Task: estimate the transition-state theory on rev-vdW-DF2//r2SCAN+rVV10 result for the reaction O-AlMe2* → O-Al(CH2)* + CH4 (hydrogen transfer between ligands; following O-H* + AlMe3 → O-AlMe2* + CH4; the grafted Al is bonded to one O and one OH of the surface) on hydroxylated α-Al2O3(0001), with 15.3 bridging OH per nm² (1.37 nm² cell) (remark: not checked against measurements; a lower path may exist).
Answer: log10 of the rate constant in s⁻¹ at 100 °C -23.2, log10 of the rate constant in s⁻¹ at 200 °C -15.6, log10 of the rate constant in s⁻¹ at 300 °C -10.6 and log10 of the rate constant in s⁻¹ at 400 °C -7.1